Task: estimate the LAK + Boltzmann transport with a constant mean free path result for tetragonal BLaNNi (P4/nmm, #129) (r²SCAN geometry) (remark: the same calculation in r2SCAN missed its lab check).
Answer: single-band carrier concentration at 295 K from the absolute value of the mean R_H 3.59 ×10²² cm⁻³ and ratio of Hall mobility to mean free path (in nm) at 295 K 1.40 cm²/(V s)

Q: What does r2SCAN+rVV10 give for Pt5/MoS2 monolayer, freestanding, with 1 in 16 top S atoms vacant (lowest-energy isomer identified, without surface reaction) (remark: this method missed its lab check)?
A: The E_f/atom, referenced to the bulk metal is 1.44 eV and the mean adsorption energy per atom relative to free atoms (positive = exothermic) is 4.67 eV.

Q: What does scalar-relativistic r2SCAN give for an isolated pair of neutral Se and Lu atoms (lowest electronic state found, head-on collision, by centre-of-mass energy) (remark: not checked against measurements)?
A: The closest-approach distance at 1000 eV is 0.669 Å and the closest-approach distance at 3000 eV is 0.4923 Å.

Q: What does PBE0-D3(BJ)//ωB97X-D3(BJ) give for the gas-phase ion-pair formation e⁻ + Cu(acac)2 → Cu(acac)⁺ + acac⁻ + e⁻ (acac: acetylacetonato) (remark: not checked against measurements)?
A: The thermochemical threshold E_th(0 K) is 7.96 eV.

Task: estimate the HSE06 + Boltzmann transport with a constant mean free path result for ScRe2O6 (P21/c) (r2SCAN structure, axes b < c < a) (remark: the same calculation in r2SCAN missed its lab check; so anisotropic that a polycrystal's value can lie far from the mean; numerically unsure, as it hardly conducts in one direction).
Answer: single-band carrier concentration at 295 K from the absolute value of the mean R_H 1.39 ×10²² cm⁻³

Task: estimate the transition-state theory on PBEsol with r2SCAN+rVV10's prefactor result for a single Ru adatom on the Cu(111) surface alloy with 25 at.% Ge in the outermost layer (remark: not checked against measurements; functionals disagree on its spin; the added element's arrangement is assumed).
Answer: adatom hop rate per path along the easy diffusion direction at 25 °C 1.8e+06 s⁻¹, adatom hop rate per path along the easy diffusion direction at 100 °C 3.2e+07 s⁻¹, adatom hop rate per path along the easy diffusion direction at 250 °C 8.3e+08 s⁻¹ and adatom hop rate per path along the easy diffusion direction at 400 °C 5.1e+09 s⁻¹

Task: estimate the RPBE result for (11-28)[1-100] STGB in hcp Zr (remark: not checked against measurements; the work of separation may be too high; may not be converged; may depend on the cell's size; the boundary is a wide layer).
Answer: separation energy 2.67 J/m^2

Q: What does r2SCAN+rVV10 give for the reaction In(OCH3)2* + F* + Si(CH3)3(OCH3)(g) → In(OCH3)3* + SiF(CH3)3(g) at a top In atom (originally bonded to 6 F) on InF3(01-12) (1.17 nm² cell) (remark: not checked against measurements)?
A: The ΔE_uptake of the ligand is -0.22 eV.